formula  space group  case  method  remark  result
the gas-phase abstraction Ga(C2H5)3 + CH3 → Ga(C2H4)(C2H5)2 + CH4  -  -  transition-state theory with Eckart tunneling on r2SCAN-D4//ωB97X-D3(BJ)  -  log₁₀ of the rate coefficient in cm³ molecule⁻¹ s⁻¹ at 100 °C in the high-pressure limit -16.8; log₁₀ of the rate coefficient in cm³ molecule⁻¹ s⁻¹ at 200 °C in the high-pressure limit -16.1; log₁₀ of the rate coefficient in cm³ molecule⁻¹ s⁻¹ at 300 °C in the high-pressure limit -15.6; log₁₀ of the rate coefficient in cm³ molecule⁻¹ s⁻¹ at 400 °C in the high-pressure limit -15.1
nickel disilicide  Fm-3m, no. 225  beryllium impurity atoms dissolved, chemical potentials bounded by the elemental phases or spontaneous vacancy formation, competing compounds not considered  RPBE on r2SCAN geometries  the same calculation in r2SCAN missed its lab check; this route is in doubt  Ni-rich equilibrium activation enthalpy of diffusion via V_Si, with its most stable site as the zero of energy 1.62 eV; Q (V_Si mechanism, equilibrium, Si-rich, from the most stable site) 2.09 eV
O interstitial near the interfaces of a HfO2/SiO2/Si(110) gate stack  -  2.3 Å into the amorphous HfO2 from interface 3, the second interface of SiO2 with HfO2, bonded to 3 Hf + 1 O at charge 0, bonded to 2 Hf at charge -2  HSE06  one site in one model; one charge is only metastable; not converged with the cell's size; this method missed its lab check  Fermi energy relative to the Si VBM at which charge states 0 and -2 are equally stable -0.57 eV; thermodynamic transition level (0/-2), energy below the conduction band minimum of Si 1.69 eV; defect level (0/-2) above EV of a-HfO2 2.09 eV; E_CBM(a-HfO2) − ε(0/-2) 3.47 eV; defect level (0/-2) above EV of a-SiO2 2.67 eV; E_CBM(a-SiO2) − ε(0/-2) 4.80 eV
amorphous indium gallium zinc oxide with an atomic ratio of In:Ga:Zn = 4:1:1  -  O atom (bonded to 3 In; to 4 In without the defect; 3.21 Å from the defect) at interstitial H (charge -1; as a hydroxyl; nearest metals In at 2.6 Å, In at 2.7 Å, In at 2.7 Å, In at 2.7 Å and In at 2.7 Å)  LAK on r2SCAN geometries  such values missed their lab check; a learned potential made the glass; the structure isn't a minimum in HSE06; it may ionize in a larger cell; metals trap two of the electrons, and in HSE06 such forms are almost never as stable as charge +1  ¹⁷O C_Q 4.43 MHz
clean Ru(0001)  -  etch step CHF3(g) → CHF2 (on 2 Ru) + F (on 1 Ru) (CHF3 breaking its C-F bond), surface unit cell of 1.01 nm²  r2SCAN+rVV10  its electronic state is in doubt  net Bader charge on the reacting Ru atom at the saddle point 0.26 e; net Bader charge on the reacting C atom at the saddle point 1.46 e; net Bader charge on the reacting F atom at the saddle point -0.66 e
α-cristobalite SiO2(101) surface with 4.9 single silanol groups per nm²  -  gain peak (mostly the wag of CH2 bonded to C and O) in the infrared difference spectrum (after less before, reacting groups only, field normal to the surface, 20 cm-1 line width) of the step O-H* + Hf(OEt)4 → O-Hf(OEt)3* + EtOH, 1.6 nm² supercell  r2SCAN+rVV10  such values missed their lab check in r2SCAN+rVV10; the product may have lower forms  ν̃_harm 1394 cm-1
the transition state of the gas-phase protolysis SiH3N(CH3)2 + (CH3)3CNH2 → SiH3NHC(CH3)3 + HN(CH3)2  -  singlet path  ωB97X-D3(BJ)  -  d(Si–N) of the breaking bond 1.90 Å; MBO(Si–N) for the breaking bond 0.73; d(H–N) of the breaking bond 1.37 Å; MBO(H–N) for the breaking bond 0.42; d(Si–N) of the forming bond 2.03 Å; Si–N Mayer bond order (forming bond) 0.63
4H-SiC  P63mc  interstitial Ag, 4H polytype, charge 0, spin 1/2, about Cs symmetry, nucleus: Si with 4 C at 1.85 to 1.91 Å and 1 Si at 2.44 Å, 2.44 Å from the atom with the most spin  r2SCAN on HSE06 geometries  this charge is never the stable one  net spin within the atom's Voronoi cell 0.043 electrons
a Ga vacancy near the interface of SiO2 on the polar faces of Al0.25Ga0.75N  -  5.8 Å into the Al0.25Ga0.75N from interface 1, the metal face, (0001), of Al0.25Ga0.75N against SiO2, at a site bonded to 4 N  HISS  one site in one model; the defect moves or rebonds away from this site; not converged with the cell's size; a broken-symmetry spin state; the same calculation in HSE06 missed its lab check  +2/0 CTL relative to the Al0.25Ga0.75N VBM 1.12 eV
bilayer of MoSiGeN4 (N-Si-N-Mo-N-Ge-N from the bottom) on MoSi2N4 in AbBcBbA BcCaCcB stacking  -  site letters run upward, cations lowercase and anions uppercase, layers constrained to equal in-plane lattice constants  r2SCAN+rVV10  not checked against measurements  calculated VBM–CBM gap 1.55 eV
amorphous In-Ga-Zn oxide (In:Ga:Zn = 3:2:1)  -  O atom (bonded to 2 In, 1 Ga and 1 Zn; 3.34 Å from the defect) at an O vacancy (charge +2; the missing O was bonded to 2 In and 1 Ga; nearest metals Ga at 2.1 Å, In at 2.4 Å, In at 2.4 Å, In at 3.5 Å and Ga at 3.7 Å)  r2SCAN  such values missed their lab check; a learned potential made the glass  ¹⁷O C_Q 3.44 MHz; asymmetry ηQ of the quadrupole coupling tensor 0.59
beta-gallium oxide  -  hafnium–iron defect pair (Hf_Ga–Fe_Ga), charge +1, spin 5/2, on the Ga site with 6 O at a mean 2.00 Å and the Ga site with 6 O at a mean 2.00 Å, about C1 symmetry, nucleus: Ga with 4 O at 1.83 to 1.86 Å, 3.29 Å from the atom with the most spin  PBEsol on HSE06 geometries  -  e²qQ/h for ⁶⁹Ga 13.4 MHz; net spin within the atom's Voronoi cell 0.010 electrons
clean m-HfO2(-111)  -  C atom (bonded to 3 H and Al; C-Al 1.99 Å) of intact adsorbed AlMe3, surface coverage 0.76 nm⁻²  HSE06 ΔSCF on r2SCAN+rVV10 geometries  its lab check passed, but had no case like this  BE(C 1s) relative to E_vac of the surface prior to adsorption (single-line experimental calibration) 288.31 eV
clean Re(0001)  -  ordered monolayer of the carboxylic acid C5H10O2 (R-COOH → RCOO* + ½ H2, R = butyl), molecular coverage 3.81 nm⁻², 1 per periodic cell  rev-vdW-DF2  this kind of calculation missed its lab check; such changes were mostly too negative  WF shift vs. uncoated substrate -1.42 eV
wurtzite gallium nitride  -  phosphorus–iron defect pair (P_N–Fe_Ga), charge -1, spin 2, about Cs symmetry, nucleus: Ga with 3 N at 1.95 Å and 1 P at 2.20 Å, 3.75 Å from the atom with the most spin  HSE06  the isotropic part lacks core polarization  gallium-69 hyperfine parameter along the principal axis of weakest coupling -7.13 MHz; ⁶⁹Ga A-tensor eigenvalue of intermediate magnitude -7.71 MHz; largest-magnitude principal value of the ⁶⁹Ga hyperfine tensor -7.93 MHz
water-induced Ge–O bond scission of Ge(OH)3-OH in aqueous medium  -  associative pathway in pure water, 3 extra explicit H2O  LC-ωPBE-D3(BJ)/SMD//B3LYP-D4  this method missed its lab check; the change with temperature is unreliable  per-bond log10 TST rate (rate in s⁻¹) in water alone at T = 80 °C 1.9; per-bond log10 TST rate (rate in s⁻¹) in water alone at T = 160 °C 2.1
ZB indium arsenide  -  magnesium at an interstitial site, 1E20 defects/cc, defect charge +2, free-carrier scattering off  r2SCAN + T-matrix and Boltzmann transport  this method missed its lab check on dopants that give free carriers; the defect's scattering is probably a little low; the host's gap nearly or wholly closes in this functional  lattice thermal conductivity κL at 200 K 24.7 W/mK; lattice thermal conductivity κL at 400 K 12.7 W/mK; lattice thermal conductivity κL at 600 K 8.24 W/mK
bare Ni(111)  -  S atom (in C2H5S; bonded to C, and to 3 Ni of the surface) of reacted EtSH (split into C2H5S (on Ni) and H (on Ni)), coverage 1.20 per nm²  r2SCAN on r2SCAN+rVV10 geometries  other products may be lower  Bader charge on S in the ground state -0.37 e; final-state partial charge on S from Bader analysis, including the charge of the core hole -0.37 e; number of electrons gained by the adsorbate on core-hole formation from Bader analysis, which overestimates the charge transfer 0.86
Cu substituting for W at the coincidence interface of tetragonal WSi2(110) with Ta-terminated WC-type TaN(0001)  -  substituting on the most open W site, one solute atom per 0.71 nm², matched at 4:9 surface cells, rotated by 0.2°, TaN strained by 3.1% and 2.3%  r2SCAN  not checked against measurements; an idealized interface, with no sites tried inside the TaN  segregation energy relative to a substitutional site in bulk WSi2 (negative = favorable segregation) -2.44 eV
all-amorphous Al2O3-on-InGaZnO4 stack  -  Al atom (bonded to 4 O at 1.77 to 1.85 Å and 1 Cl at 2.36 Å; bonded to the added Cl; 0.3 Å into the amorphous InGaZnO4 from the interface) at an O vacancy with added 2 Cl (charge 0; 0.4 Å into the amorphous InGaZnO4 from the interface) in a stack  PBEsol ΔSCF on HSE06 geometries  atoms' shifts narrowly missed their lab check; one small model of the interface; includes a wider rearrangement of the stack; the frozen core made Al's shifts 12% off in test molecules  Al 2p chemical shift relative to the same atom in the absence of the defect 0.15 eV; initial-state Al 2p binding energy shift relative to the same atom in the defect-free structure 0.23 eV; final-state contribution to the Al 2p core-level shift relative to the same atom without the defect -0.08 eV
H12Si108 model of a-Si:H with 10% H  -  one Xe atom, at one cell's bottleneck, in a ring of 12 Si atoms, centred 2.44 Å from the nearest atom of the undisturbed glass, closest contact Xe to Si 2.78 Å  r2SCAN on r2SCAN+rVV10 geometries  not checked against measurements; a learned potential made the glass; one of the path's saddles is unconfirmed, so the barrier may be too low; a lower path may be missing  activation energy for permeation, from the gas phase to the top of the easiest path through the glass 6.81 eV; ETS − E_min for diffusion (TS: highest point of the easiest path through the glass, min: lowest-energy site) 6.61 eV
amorphous indium gallium zinc oxide with an atomic ratio of In:Ga:Zn = 1:4:1  -  O atom (neighbours Ga at 1.85 Å (which has 4 O), Ga at 1.87 Å (4 O), Ga at 1.91 Å (5 O); 2.41 Å from the defect) at an O vacancy (charge +2; the missing O was bonded to 1 In and 3 Ga; nearest metals Ga at 2.1 Å, Ga at 2.2 Å, Ga at 2.3 Å, In at 2.5 Å and Ga at 3.1 Å), broadening = 1 eV, energy calibrated to expt. ZnO peak  r2SCAN with a full core hole  such values missed their lab check; a learned potential made the glass; includes a lasting rearrangement of the glass  O K-edge XANES onset energy at σ = 0.25 Mb 532.85 eV; O K-edge absorption centroid position in the 528–548 eV window 538.94 eV; 1st peak energy in O K-XANES (of 2 peaks) 535.0 eV; O K-edge NEXAFS peak energy (2nd peak out of 2) 538.1 eV
protonolysis reaction RhF6(g) + CH3SH(g) → Rh(CH3S)F5(g) + HF(g)  -  -  PW6B95-D3(BJ)//ωB97X-D3(BJ)  the same calculation in ωB97M-V missed its lab check on transition metals' reaction enthalpies; spin-contaminated; a ground state's spin is unsure; a species has a lower, rearranged form  enthalpy change from reactants to products at 298 K -226.8 kJ mol⁻¹
Co at the Mo(110)/α-Al2O3(0001) coincidence interface with Al-terminated α-Al2O3  -  preferred site, area per solute 0.77 nm², surface cell ratio 11:4, relative rotation 7.1°, residual Al2O3 strain 2.4% / -3.9%  r2SCAN  an idealized interface, with no sites tried inside the Al2O3  minimum Co-O distance from the solute 2.00 Å; minimum Co-Mo distance from the solute 2.37 Å; minimum Co-Al distance from the solute 2.41 Å; Bader charge on the Co solute atom -0.51 e; local magnetic moment of the Co solute from Hirshfeld analysis 1.57 Bohr magnetons; Voronoi volume of the Co solute 13.6 Å³